Computed values

[GGA-PBEsol] α-cristobalite SiO2(101) with 4.9 single silanols per nm², band of the Si-O stretch of O bonded to Ru and Si (mixed with the motion of the slab's own bonds; one mode per cell) at the reacting site after the step O-H* + Ru(EtCp)(dmpd) → O-Ru(dmpd)* + EtCpH (dmpd = 2,4-dimethylpentadienyl), 1.6 nm² cell (remark: the product may have lower forms): avg. bond length (stretching bonds) = 1.591 Å